DFT results

clean InP(111)A-(2×2) surface, reaction InCH3(g) → InCH3* (adsorption of a growth species), 1.80 nm² slab cell; r2SCAN+rVV10 (remark: not checked against measurements); adsorption energy (negative if bound) -1.88 eV
atomic O at the stepped Rh(211) surface, 1.4 O/nm², most stable site; RPBE on rescaled rev-vdW-DF2 geometries (remark: the same calculation in rev-vdW-DF2 missed its lab check on pure metals); adsorption energy (O taken from gaseous H2O minus H2, negative if exothermic) 0.26 eV